First-principles data

Mg3Cd3Se4Te2 (P3m1), P substituting for Se (site 1 of 4), 1 in 16 | r2SCAN+D3(BJ) (remark: doubtful: the moment doesn't fit the electron count, so bands are partly filled on this k-mesh) | net spin magnetization integrated over the cell 0.555 μB | largest local magnetic moment (spin contribution) 0.066 μB
monoclinic Sc4AuSe3 (P2/c, monoclinic) | DFT-r2SCAN | DOS within ~0.4 eV of EF 0.527 states/eV per atom
YSc4AlN6 (Pmm2), neutral N vacancy (site 2 of 6), 48-atom cell, from the pure elements | DFT-PBEsol | formation energy 2.55 eV
Ta5Mo4Co (P4/mmm), (110) surface, 6.8 Å film | DFT-HSE06 | E_vac − EF 4.81 eV